Computed values

amorphous Ta2O5 between TiN(001) electrodes, model's only Ta atom bonded to four O in the amorphous Ta2O5 in a stack
functional: PBEsol on r2SCAN geometries
remark: atoms' shifts narrowly missed their lab check; one small model of the interface; the shift's zero is unsure by a few tenths of an eV
initial-state Ta 4f binding-energy shift (relative to the mean line 3 to 5.5 Å from the metal in the amorphous Ta2O5): -0.84 eV

bare TiO2(110) in the rutile structure, ordered monolayer of the phosphonic acid C11H26NO3P (R-PO(OH)2 → RPO3H* + H*, R = 11-aminoundecyl, H* on a surface anion), 1-molecule cell, 2.61 molecules/nm²
functional: optB88-vdW on rev-vdW-DF2 geometries
remark: not checked against measurements; sensitive to the slab's thickness
reaction energy per molecule (from the uncoated surface and the gas, negative if favourable): -4.01 eV